Computed values

We ran r2SCAN meta-GGA on CoNi3H8 in Pm-3m (remark: the magnetic order is undecided) and found that its largest atomic magnetic moment is 0.23 Bohr magnetons, its μ0M is 0.00 T, its absolute DOS spin polarization at EF is 0.00 % and its energy advantage of parallel spin alignment over the best alternative arrangement is -1 meV per magnetic atom.